Computed values

r2SCAN run on BaAl4(100) slab in I4/mmm, 9.1-Å-thick slab (remark: doubtful: it includes the strain energy of another functional's geometry) finished: surface energy = 0.84 J/m²
PBE+D3 run on Cu3Sn(0001) slab in P63/mmc, 4.3-Å-thick slab finished: work function = 4.39 eV
LDA run on MoGeSi(110) slab in I4mm, 11.4-Å-thick slab finished: surface energy = 2.27 J/m²
WC run on γ-TiCu in P4/nmm finished: calculated band gap = 0.00 eV
revPBE run on Laves phase KBi2, K_Bi⁰, supercell size: 24 atoms, chemical potential limit: Bi-rich (remark: doubtful: the k-mesh, or the interpolation on it, may be too coarse) finished: formation energy = 1.17 eV
PET-MAD-S 1.6 (machine-learned potential) run on CaV2O6 in C2/m, (110) surface, 3.5 Å film finished: surface energy = 0.45 J/m²
TPSS run on ScAlN2(11-20) slab in P3m1, 10.0-Å-thick slab finished: electron affinity = 1.85 eV
r2SCAN run on B2 MgTl, C_i⁰, cell size N_atoms = 32 finished: density of states within about 0.4 eV of the Fermi level = 0.362 states/eV per atom